1. IrSi (iridium monosilicide) (Pnma), chromium diffusion via vacancies, replacing iridium, paired with an iridium vacancy, b the shortest and c the longest axis: r²SCAN Bader charge on Cr at the saddle point 0.76 e, local magnetic moment on Cr in the transition state 2.87 Bohr magnetons, defect relaxation volume in the saddle-point configuration 8.6 Å3, d_min(Cr-Si) at the TS 2.29 Å, d_min(Cr-Ir) at the TS 2.49 Å
2. Al3Ni2 (P-3m1), chromium diffusion via vacancies, substitutional on the Al site, paired with V_Al: r²SCAN Bader charge on Cr at the saddle point 0.60 e, local magnetic moment on Cr in the transition state 3.15 Bohr magnetons, defect relaxation volume in the saddle-point configuration -1.0 Å3, d_min(Cr-Ni) at the TS 2.47 Å, d_min(Cr-Al) at the TS 2.71 Å